phonons alone in r2SCAN, at 300 K predicts that rhombohedral Zr₂ScB₄C in R-3m has a r2SCAN electron mean free path at 300 K of 14.6 nm.